DFT results

Within DFT-HSE06, a lithium dopant on a barium site in rhombohedral BaTiO₃ is found to have a nearest-neighbour Li–O distance, charge state +3 of 1.98 Å, a Li displacement from the ideal lattice site, charge state +3 of 0.62 Å, a nearest-neighbour Li–O distance, charge state +1 of 2.01 Å, a Li displacement from the ideal lattice site, charge state +1 of 0.88 Å, a nearest-neighbour Li–O distance, charge state -1 of 2.03 Å and a Li displacement from the ideal lattice site, charge state -1 of 0.93 Å.